Crystal	Symmetry	Theory	Mean Co 2p3/2 core-level shift due to screening [eV]
rhombohedral Fe2Co4GaSi	R-3m	r2SCAN	0.06